First-principles data

Li4Ag2ZnGa (space group R3m) by MACE-MPA-0 (machine-learned potential) -> volume 15.7 Å³ per atom
Pt₂PAsSe₆ (space group Cm), in the Ni₂PAsSe₆ lattice by GGA-PBE -> density of states within about 0.2 eV of the Fermi level 0.512 states/eV per atom